Simulation summary

Compound; Symmetry; System; Method; Mean κ_lat (T = 300 K) [W/(m·K)]; Phonon thermal conductivity perpendicular to the c-axis at 300 K [W/(m·K)]; Lattice thermal conductivity in the c direction at 300 K [W/(m·K)]; Mean κ_lat of the monoisotopic crystal at T = 300 K [W/(m·K)]; lab value
zinc-blende ZnS; F-43m; +1% biaxial strain in the (001) plane; PET-OMAD-S (machine-learned potential); 43.28; 42.61; 44.61; 49.60; "unstrained ZnS (cubic, F-43m): thermal conductivity = 0.27 W/(cm K) (300 K); unstrained ZnS (sphalerite, F-43m): thermal conductivity = 26.6 W/(m K) (single crystal, 273 K); unstrained ZnS (zincblende, F-43m): thermal conductivity = 0.26 W/(cm K) (300 K)"